Hf(NEtMe)4 adsorbed on Si(111), with one CH3 on each top Si atom, molecularly adsorbed at 0.65 per nm²
functional: r²SCAN+rVV10
net Bader charge on the adsorbate: 0.00 e
vacuum level shift on adsorption: -0.01 eV

hydroxylated monoclinic ZrO2(-111), with 4.5 bridging OH per nm², reaction O-H* + Hf(MeCp)2Me(OMe) → O-Hf(MeCp)2Me* + MeOH (Hf(MeCp)2Me(OMe) = methoxo(methyl)bis(methylcyclopentadienyl)hafnium), 1.33 nm² cell
functional: ωB97M-V//r²SCAN+rVV10
remark: not checked against measurements
reaction energy (from the separated reactants to the adsorbed products): -1.91 eV
reaction energy (from the separated reactants to the separated products): -1.05 eV
desorption energy of the gaseous product: 0.87 eV

gaseous GeH2(SMe2), name: (dimethyl sulfide)dihydridogermanium
functional: ωB97X-D3(BJ)
Hirshfeld charge on the Ge atom: -0.06 e
Hirshfeld charge on each lone H on the central Ge: -0.12 e
Hirshfeld charge on the dimethyl sulfide ligand: 0.29 e

bare Ir(111) slab, Si atom (in SiH; bonded to H, and to 3 Ir of the surface) of reacted SiH4 (split into SiH (on Ir) and 3 × H (on Ir)), surface concentration Γ = 0.98 nm⁻²
functional: RPBE ΔSCF on r²SCAN+rVV10 geometries
remark: its lab check passed, but had no case like this; other products may be lower
core-level Si 2p3/2 binding energy (from the Fermi level, calibrated to one measured line): 99.88 eV

amorphous indium-gallium oxide (3:1 In:Ga), Ga atom (bonded to 5 O at 1.88 to 2.12 Å), pristine, quenched model 1
functional: LAK on r²SCAN geometries
remark: such values missed their lab check; a learned potential made the glass
quadrupole coupling C_Q of ⁷¹Ga: -17.9 MHz

Co monomer on a monolayer of W strained pseudomorphically to Mo(110)
functional: transition-state theory on r²SCAN+rVV10
remark: not checked against measurements; functionals disagree on its spin; the added element's arrangement is assumed
rate per path of hopping in the easiest direction (25 °C): 1400 s⁻¹
rate per path of hopping in the easiest direction (100 °C): 100000 s⁻¹
rate per path of hopping in the easiest direction (250 °C): 1.4e+07 s⁻¹
rate per path of hopping in the easiest direction (400 °C): 2.1e+08 s⁻¹

a-SiO$_{2}$ with an OH site density of 4.1 sites/nm², reaction O-[C3H9Si]* + Mo(NMe2)4 → O-Mo(NMe2)3* + [C3H9Si]NMe2 (Mo(NMe2)4 = tetrakis(dimethylamido)molybdenum) at a full inhibitor layer of (dimethylamino)trimethylsilane (bound by SiMe3(NMe2) + H* → SiC3H9* + C2H7N; 2.8 per nm²), less one molecule per cell,, at a gas pressure of 10 Pa, in a 1.45 nm² simulation cell
functional: transition-state theory on HSE06-D3(BJ)//r²SCAN+rVV10
remark: not checked against measurements; from a constrained structure, not a true saddle; one patch of a glass that a learned potential made; the separated products may be too high; the slab has a lower form; with estimated vibrations
log10 of the net rate per site in s⁻¹, ignoring competing reactions (150 °C): -28.3
log10 of the net rate per site in s⁻¹, ignoring competing reactions (250 °C): -23.8
log10 of the net rate per site in s⁻¹, ignoring competing reactions (350 °C): -20.8

bare TiN(100), reaction [C4H7O]* + Ru(PhEt)(Et-chd) → [C4H7O]Ru(PhEt)* + Et-chd (Ru(PhEt)(Et-chd) = (1-ethyl-1,4-cyclohexadiene)(ethylbenzene)ruthenium) at a full inhibitor layer of butanal (bound by butanal → C4H7O* + ½ H2; 5.6 per nm²), 1.78 nm² cell, gas at 10 Pa
functional: transition-state theory on optB88-vdW//r²SCAN+rVV10
remark: not checked against measurements; from a constrained structure, not a true saddle; its electronic state is in doubt; the final products' energy is unknown; with estimated vibrations
log10 of the net rate per site in s⁻¹, ignoring competing reactions (150 °C): -52.9
log10 of the net rate per site in s⁻¹, ignoring competing reactions (250 °C): -43.0
log10 of the net rate per site in s⁻¹, ignoring competing reactions (350 °C): -36.3

gas-phase reaction SnCl3(NEt2) → SnCl3 + NEt2
functional: CCSD(T)//PBE0-D3(BJ)
remark: not checked against measurements
bond dissociation enthalpy at 298 K: 259.6 kJ/mol

O-deficient, Sc-doped monoclinic Hf$_{0.5}$Zr$_{0.5}$O$_{2}$ (P21/c), 6.25% of cation sites holding Sc and 1.56% of O sites empty for charge neutrality, -2% biaxial strain relative to the polar phase's (111) plane, lowest-energy orientation for this phase, one Hf$_{15}$Zr$_{15}$Sc$_{2}$O$_{63}$ SQS cell
functional: PBEsol
remark: not checked against measurements; the monoclinic phase is strongly distorted
mean static permittivity (at fixed strain): 22.2
static permittivity normal to the film (at fixed strain, with its long axis at about 55° to the film's normal, its twofold axis at about 55° to the film's normal and the normal within its acute angle): 22.0
mean optical permittivity: 5.10
lowest principal static permittivity (at fixed strain): 17.2
middle principal static permittivity (at fixed strain): 21.8
highest principal static permittivity (at fixed strain): 27.5

reaction SiH3Cl* → SiH3* + Cl* on Si-terminated ZrSi2(021) (axes c < a < b)
functional: optB88-vdW//rev-vdW-DF2
remark: the same calculation in rev-vdW-DF2 missed its lab check; DFT didn't follow the whole path
activation barrier from the adsorbed reactant: 0.17 eV
energy of the transition state relative to the gas-phase reactant: -0.35 eV

e + PO$_{2}$(OH) → O + PO(OH)+ + 2e (dissociative ionization, gas phase)
functional: CCSD(T)//ωB97X-D3(BJ)
remark: not checked against measurements
thermochemical threshold energy at 0 K: 15.90 eV

tetragonal BaTiO3 in P4mm, interstitial Si
functional: HSE06
remark: the perfect host is probably unstable at 0 K; a further charge may be stable; a lower state may be missing; this method missed its lab check
highest stable charge: 4 e
lowest stable charge: 0.00 e

wz-GaN with a cation-site Gd concentration of 16.7%, (0001) film, 0% biaxial strain, one Ga$_{40}$Gd$_{8}$N$_{48}$ SQS
functional: LDA
remark: not checked against measurements
lattice constant a: 3.262 Å
lattice constant c: 5.222 Å

an O vacancy with added 2 F near the interface of amorphous Al2O3 on amorphous InGaZn4O7, 0.1 Å into the amorphous Al2O3 from interface 1
functional: HSE06
remark: one site in one model; shallow levels aren't counted
stable charge across the gap of amorphous InGaZn4O7: 0.00 e

HCl* → Cl* + H* on Al-terminated θ-CuAl$_{2}$(001)
functional: optB88-vdW//rev-vdW-DF2
remark: not checked against measurements
reaction energy (each species adsorbed separately): -1.62 eV

B2 ScRu in Pm-3m, (001) top surface, current along [100], single crystal with fully diffuse surfaces
functional: r²SCAN + a Boltzmann size-effect model
remark: not checked against measurements; its bulk resistivity comes from a calculation that missed its lab check
thin-film resistivity at 295 K (5 nm thick): 10.2 μΩ cm
thin-film resistivity at 295 K (10 nm thick): 8.54 μΩ cm
thin-film resistivity at 295 K (20 nm thick): 7.62 μΩ cm

gaseous trifluoroacetylacetone (enol) (Htfac), C atom (bonded to 3 F and C), single molecule in vacuum
functional: HSE06 ΔSCF on r²SCAN+rVV10 geometries
core-level C 1s binding energy (from the vacuum level, calibrated to one measured line): 298.50 eV
core-level C 1s binding-energy shift (relative to C bonded to 4 H in gaseous CH4): 7.66 eV

Ni(PF3)4 adsorbed on Al/Ni-terminated NiAl(110)
functional: r²SCAN+rVV10//rev-vdW-DF2
remark: the same calculation in rev-vdW-DF2 missed its lab check
adsorption energy (negative if bound): -0.52 eV
formation energy (against Ni(s), HF(g), PH3(g) and H2(g)): -8.75 eV

amorphous Ga2O3, O vacancy holding one H (charge 0; as H on metal; the missing O was bonded to 3 Ga; nearest metals Ga at 1.2 Å, Ga at 1.8 Å, Ga at 2.5 Å, Ga at 3.1 Å and Ga at 3.2 Å)
functional: HSE06 on r²SCAN geometries
remark: not checked against measurements; a learned potential made the glass; this form is never the stable one in HSE06
standard deviation of the whole ESR pattern from In, Ga and H hyperfine splittings: 94.7 mT
standard deviation of the whole ESR pattern from In, Ga and H hyperfine splittings (without the nucleus that adds most): 16.8 mT
participation ratio of the spin (as a share of a cell of about 180 atoms): 0.032

amorphous Al2O3 with 7.2 OH per nm², reaction O-H* + WCl5 → O-WCl4* + HCl at a full inhibitor layer of bis(dimethylamino)dimethylsilane (bound by SiMe2(NMe2)2 + H* → SiC4H12N* + C2H7N; 1.8 per nm²), 1.11 nm² cell
functional: rev-vdW-DF2//r²SCAN+rVV10
remark: not checked against measurements; one patch of a glass that a learned potential made; the slab has a lower form; the top may be a constrained point on the way into the layer
transition-state energy (relative to the separated reactants): -0.22 eV
shift of the transition-state energy by the inhibitor (inhibited less uninhibited surface, each at its best site): 0.99 eV

Au adatom on free-standing single-layer 1T-PtSe$_{2}$ with a V_Pt monovacancy
functional: r²SCAN+rVV10
remark: not checked against measurements; a trap on the path costs more to leave; leaving the opening costs more
barrier to pass through the sheet from where it lands (from below): 1.62 eV

rutile-structured TiO$_{2}$ with Sc-for-Ti and F-for-O substitutions (1 and 1, respectively, per 8-f.u. supercell), zero-stress geometry, most favorable configuration found, SG Imm2
functional: DD-PBE0 on r²SCAN+rVV10 geometries
remark: not checked against measurements
calculated band gap: 3.39 eV

amorphous InGaZnO$_{4}$, O atom (bonded to 2 In and 1 Ga; 3.63 Å from the defect) at an O vacancy (charge +2; the missing O was bonded to 1 Ga and 2 Zn; nearest metals Zn at 2.6 Å, Zn at 2.8 Å, Zn at 2.9 Å, Ga at 2.9 Å and Ga at 3.5 Å)
functional: LAK on r²SCAN geometries
remark: such values missed their lab check; a learned potential made the glass
quadrupole coupling C_Q of ¹⁷O: 4.98 MHz